DFT results

According to DFT-r2SCAN, Cu4Mg2Ca [No. 139] has an interband ε_2 at 3 eV of 7.2 and an interband ε_2 at 5 eV of 3.5.

According to DFT-r2SCAN, SnGaNi2La [No. 129] has an interband ε_2 at 0.5 eV of 67, an interband ε_2 at 0.75 eV of 31, an interband ε_2 at 1 eV of 22, an interband ε_2 at 1.25 eV of 17, an interband ε_2 at 1.5 eV of 18 and an interband ε_2 at 2 eV of 12.

According to DFT-r2SCAN, VFe4Ga [Cmmm] has an interband ε_2 at 3 eV of 23 and an interband ε_2 at 5 eV of 7.2.

At the DFT-r2SCAN level, BiTi3N [No. 63] shows an interband ε_2 at 3 eV of 15 and an interband ε_2 at 5 eV of 9.5.

According to DFT-r2SCAN, YPtAuGa2 [P4/nmm] has an interband ε_2 at 0.5 eV of 88, an interband ε_2 at 0.75 eV of 49, an interband ε_2 at 1 eV of 36, an interband ε_2 at 1.25 eV of 26, an interband ε_2 at 1.5 eV of 19 and an interband ε_2 at 2 eV of 11.

At the DFT-r2SCAN level, SmPt2Ge2 [P4/nmm] shows an interband ε_2 at 3 eV of 11 and an interband ε_2 at 5 eV of 8.0.

According to DFT-r2SCAN, AlZnNi3Y [No. 10] has an interband ε_2 at 3 eV of 8.2 and an interband ε_2 at 5 eV of 5.4.

According to DFT-r2SCAN, Zn2CuRh3Mg3 [No. 189] has an interband ε_2 at 3 eV of 12 and an interband ε_2 at 5 eV of 6.3.